Computed values

Formula, Space group, System, Functional, Remark, Result
MoMnIrNi, Pmmm, -, DFT (PBEsol), doubtful, volume 12.7 Å³/atom
Ta2NbMo2Rh, I4/mmm, -, PET-MAD-S 1.6 (machine-learned potential), -, volume 16.5 Å³/atom
delafossite LaCuO2, R-3m, ε_biax = +2.4% in the (0001) plane, PBEsol+U, -, "energy relative to the unstrained cell 10.45 meV/atom; mean in-plane stress, positive in tension 4.006 GPa"
InSbO2, P6_3/mmc, -, r2SCAN meta-GGA, -, density 6.966 g/cm³; mean distance to the nearest neighbour 2.221 Å; lattice constant a 3.313 Å; lattice constant c 13.47 Å; mean distance from the Sb site to its 2 nearest neighbours 2.276 Å